Computed values

* trigonal V2Pt3SSe9 (P3m1, trigonal): rVV10 D(E) averaged from about 0.4 eV below to about 0.4 eV above E_F 0.480 states/eV per atom, spin polarization near E_F 63.45 %, max. atomic spin moment m_s 1.421 Bohr magnetons
* Be12V (I4/mmm), +0.5% biaxial strain in the (001) plane: DFT-PBEsol D(E) averaged from about 0.4 eV below to about 0.4 eV above E_F 0.232 states/eV per atom, spin polarization near E_F -0.09 %, max. atomic spin moment m_s 0.347 Bohr magnetons, strain energy 0.352 meV per atom, mean in-plane stress σ_∥ (positive = tensile) 1.697 GPa
* monoclinic W2Mo2Se3Te5 (Pm, monoclinic), +3.38% shear strain between [100] and [010]: rev-vdW-DF2 D(E) averaged from about 0.4 eV below to about 0.4 eV above E_F 0.304 states/eV per atom
* orthorhombic AuAg9In2 (Cmmm, orthorhombic), +2.4% biaxial strain in the (001) plane: DFT-PBE D(E) averaged from about 0.4 eV below to about 0.4 eV above E_F 0.303 states/eV per atom, mean in-plane stress σ_∥ (positive = tensile) 0.670 GPa